Calculations on an O atom (bonded to 1 Ga and 2 Zn; 3.00 Å from the defect) at interstitial H (charge +1; as a hydroxyl; nearest metals In at 2.5 Å, Zn at 2.5 Å, Zn at 2.5 Å, Ga at 2.9 Å and In at 3.2 Å) in amorphous 1:1:2 indium-gallium-zinc oxide with r²SCAN (remark: not checked against measurements; a learned potential made the glass; without the cell's charged background, about 0.2 eV higher per unit of positive charge; with the core hole its sign may differ) yield an initial-state chemical shift of the O 1s binding energy from its mean in the defect-free film of -0.41 eV and an initial-state contribution to the O 1s binding energy shift, referenced to the same atom with no defect present of -0.11 eV. With r²SCAN, we obtain for an O atom (bonded to 1 Ga and 3 Zn; 3.11 Å from the defect) at an O vacancy holding one H (charge +1; as H on metal; the missing O was bonded to 1 In, 1 Ga and 1 Zn; nearest metals In at 1.8 Å, Zn at 2.5 Å, Ga at 2.6 Å, In at 3.2 Å and Zn at 3.4 Å) in amorphous 1:1:4 indium-gallium-zinc oxide (remark: not checked against measurements; a learned potential made the glass; without the cell's charged background, about 0.2 eV higher per unit of positive charge; with the core hole its sign may differ) an initial-state chemical shift of the O 1s binding energy from its mean in the defect-free film of 0.76 eV and an initial-state contribution to the O 1s binding energy shift, referenced to the same atom with no defect present of 0.12 eV. With r²SCAN, we obtain for an O atom (bonded to 3 In and 1 Zn; 2.75 Å from the defect) at an O vacancy holding two H (charge 0; as two H on metals; the missing O was bonded to 2 In and 2 Zn; nearest metals Zn at 2.1 Å, In at 2.2 Å, Zn at 2.6 Å, In at 3.2 Å and Ga at 3.4 Å) in low-density non-crystalline InGaZnO4 (mass density 5.24 g/cm³) (remark: not checked against measurements; a learned potential made the glass; includes a lasting rearrangement of the glass; with the core hole its sign may differ) an initial-state chemical shift of the O 1s binding energy from its mean in the defect-free film of 0.09 eV and an initial-state contribution to the O 1s binding energy shift, referenced to the same atom with no defect present of 0.09 eV. With r²SCAN, we obtain for an O atom (bonded to 2 Ga and 1 Zn; 3.08 Å from the defect) at an O vacancy holding one H (charge -1; as H on metal; the missing O was bonded to 3 Ga; nearest metals Ga at 1.6 Å, Ga at 1.8 Å, Ga at 2.1 Å, Ga at 3.4 Å and Ga at 3.6 Å) in amorphous 1:3:2 indium-gallium-zinc oxide (remark: not checked against measurements; a learned potential made the glass; metals trap two of the electrons, and in HSE06 such forms are almost never as stable as charge +1; without the cell's charged background, about 0.2 eV higher per unit of positive charge; with the core hole its sign may differ) an initial-state chemical shift of the O 1s binding energy from its mean in the defect-free film of 0.27 eV and an initial-state contribution to the O 1s binding energy shift, referenced to the same atom with no defect present of 0.00 eV. With r²SCAN, we obtain for an O atom (bonded to 3 Ga; 2.78 Å from the defect) at an O vacancy holding one H (charge +1; as H on metal; the missing O was bonded to 3 Ga; nearest metals Ga at 1.7 Å, Ga at 2.5 Å, Ga at 2.6 Å, Ga at 3.6 Å and Ga at 3.6 Å) in amorphous Ga2O3 (remark: not checked against measurements; a learned potential made the glass; includes a lasting rearrangement of the glass; without the cell's charged background, about 0.2 eV higher per unit of positive charge; with the core hole its sign may differ) an initial-state chemical shift of the O 1s binding energy from its mean in the defect-free film of 0.20 eV and an initial-state contribution to the O 1s binding energy shift, referenced to the same atom with no defect present of 0.17 eV. Calculations on an O atom (bonded to 3 In and 1 Zn; 3.36 Å from the defect) at an O vacancy holding one H (charge +1; as H on metal; the missing O was bonded to 4 In; nearest metals In at 2.1 Å, In at 2.2 Å, In at 2.2 Å, In at 2.4 Å and Zn at 3.5 Å) in amorphous In-Zn oxide (In:Zn = 1:1) with r²SCAN (remark: not checked against measurements; a learned potential made the glass; without the cell's charged background, about 0.2 eV higher per unit of positive charge; with the core hole its sign may differ) yield an initial-state chemical shift of the O 1s binding energy from its mean in the defect-free film of -0.23 eV and an initial-state contribution to the O 1s binding energy shift, referenced to the same atom with no defect present of -0.02 eV. With r²SCAN, we obtain for an O atom (bonded to 2 In and 1 Ga; 3.28 Å from the defect) at an O vacancy (charge 0; the missing O was bonded to 1 In and 2 Ga; nearest metals In at 1.7 Å, Ga at 1.8 Å, Ga at 2.5 Å, Ga at 3.3 Å and In at 3.4 Å) in amorphous In-Ga oxide (In:Ga = 2:1) (remark: not checked against measurements; a learned potential made the glass; includes a lasting rearrangement of the glass; with the core hole its sign may differ) an initial-state chemical shift of the O 1s binding energy from its mean in the defect-free film of -0.45 eV and an initial-state contribution to the O 1s binding energy shift, referenced to the same atom with no defect present of -0.35 eV. Calculations on an O atom (bonded to 2 In and 1 Ga; 1.75 Å from the defect) at interstitial H (charge +1; as a hydroxyl; nearest metals In at 2.5 Å, Zn at 2.5 Å, Zn at 2.5 Å, Ga at 2.7 Å and Ga at 3.0 Å) in amorphous 3:1:2 indium-gallium-zinc oxide with r²SCAN (remark: not checked against measurements; a learned potential made the glass; without the cell's charged background, about 0.2 eV higher per unit of positive charge; with the core hole its sign may differ) yield an initial-state chemical shift of the O 1s binding energy from its mean in the defect-free film of -0.15 eV and an initial-state contribution to the O 1s binding energy shift, referenced to the same atom with no defect present of 0.18 eV.